Calculated properties

| Crystal | Space group | Case | Functional | Remark | Result |
|---|---|---|---|---|---|
| Ge4C | P-1 | - | HSE03 | - | mean density of states in a window of roughly ±0.4 eV centred on E$_{F}$ 0.043 states/eV per atom |
| Ga4Al3P3As4 | Cm | neutral H interstitial, 28-atom cell, from the pure elements | LDA | doubtful: it includes the strain energy of another functional's geometry | ΔE$_{f}$ 1.4 eV |